1. (101) surface of α-cristobalite SiO2 with 4.9 Q³ silanols per nm², reaction O-H* + SiH3Cl → O-SiH3* + HCl (first ligand exchange), in-plane supercell area of 1.63 nm²: rev-vdW-DF2//r2SCAN+rVV10 (remark: r2SCAN+rVV10 missed its lab check on barriers) activation energy from the adsorbed state 0.79 eV, energy of the transition state with respect to the infinitely separated reactants 0.43 eV, reverse barrier from the adsorbed products 0.73 eV, overall ΔE‡ including the desorption step (greatest rise from any state to any that follows it) 0.79 eV